crystal; case; theory; remark; isotropic ²⁹Si hyperfine coupling a [MHz]; axial ²⁹Si hyperfine coupling b (A∥ = a + 2b) [MHz]
silicon; nearest-neighbor Niᵢ–B_Si pair, charge 0, spin 1/2, about Cs symmetry, nucleus: Si with 4 Si at 2.35 to 2.37 Å, 4.68 Å from the atom with the most spin; DD-PBE0 on HSE06 geometries; "another electronic state than HSE06's; the isotropic part lacks core polarization"; -0.49; -2.14
4H-silicon carbide; nearest-neighbor Ti_Si–Si_C pair, 4H polytype, charge +1, spin 1/2, on the quasi-cubic site of C and the quasi-cubic site of Si, about C3v symmetry, nucleus: Si with 4 C at 1.84 to 1.98 Å and 1 Ti at 2.57 Å, 4.62 Å from the atom with the most spin, mean of 3 alike; DD-PBE0 on HSE06 geometries; the isotropic part lacks core polarization; -2.17; -3.30